Computed values

Rb2SnTe4 (space group C2/m), (11-1)-oriented surface by r²SCAN+rVV10 -> E_surf 0.14 J/m^2
α-AgSbS2 (space group C2/c), (101)-oriented surface, another termination by r²SCAN+rVV10 -> E_surf 0.46 J/m^2
Al2CS (space group I-42d), (101)-oriented surface by DFT-r2SCAN (remark: may be polar) -> E_surf 1.83 J/m^2
RhPdP (space group F-43m), (111) surface by DFT-PBEsol -> E_surf 1.20 J/m^2
Al2TeO6 (space group Pbcn), (110) surface by DFT-r2SCAN -> E_surf 1.74 J/m^2
Rh2PdIn3Ge4 (space group I4/mmm), (101)-oriented surface by DFT-r2SCAN -> E_surf 0.96 J/m^2
Hf2O (space group Pnnm), (101)-oriented surface by DFT-r2SCAN -> E_surf 2.04 J/m^2
KBa3AgHgSb2 (space group Pmm2), (100)-oriented surface by DFT-r2SCAN (remark: may be polar) -> E_surf 0.45 J/m^2